{"formula": "N in place of Ge at the interface of GeO2 on Ge(001)", "case": "1.55×10¹⁴ per cm²", "xc": "r²SCAN", "remark": "another sort of site lies lower; energies inside the oxide are probably several eV too high; an idealized interface; this method failed its lab check", "energy difference ΔE (O site in the bulk-like region of GeO2 minus main interfacial site) [eV]": 0.31, "energy difference ΔE (Ge site in the bulk-like region of GeO2 minus main interfacial site) [eV]": 6.93}
{"formula": "C replacing Si at the interface between Si(001) and SiO2, model with interface roughness", "case": "impurity sheet density 1.69×10¹⁴ cm⁻²", "xc": "r²SCAN", "remark": "energies inside the oxide are probably several eV too high; a lone dopant may differ; an idealized interface; this method failed its lab check", "energy difference ΔE (Si site in the bulk-like region of SiO2 minus main interfacial site) [eV]": 6.41, "energy difference ΔE (O site in the bulk-like region of SiO2 minus main interfacial site) [eV]": 2.67}
{"formula": "abrupt SiO2/Si(110) interface containing interstitial chlorine", "case": "impurity sheet density 1.59×10¹⁴ cm⁻²", "xc": "HSE", "remark": "another sort of site lies lower; a nearly equal site gives another shift; energies inside the oxide are probably several eV too high; a lone dopant may differ; an idealized interface; this method failed its lab check", "energy of an interstitial in Si away from the interface, relative to the main interface site [eV]": 2.01, "substitutional site energy on the O site at the interface, relative to the main interface site [eV]": -1.24, "energy difference, interfacial interstitial minus principal interface site [eV]": 0.00, "energy difference, bulk interstitial in SiO2 minus principal interface site [eV]": 1.24}
{"formula": "interfacial C_Ge or C_Si defect in the Si0.75Ge0.25/Si(110) heterostructure", "case": "impurity sheet density 1.19×10¹⁴ cm⁻²", "xc": "r²SCAN", "remark": "the alloy is an ordered stand-in", "energy difference ΔE (Ge site in the bulk-like region of Si0.75Ge0.25 minus main interfacial site) [eV]": 0.05, "energy difference ΔE (Si site in the bulk-like region of Si0.75Ge0.25 minus main interfacial site) [eV]": 0.13}